[LDA] rhombohedral NiYScSiO6 [R3] (remark: doubtful: it includes the strain energy of another functional's geometry): ΔH_mix relative to NiY2SiO6 (R-3) and NiSc2SiO6 (R-3) = 6.137 meV per atom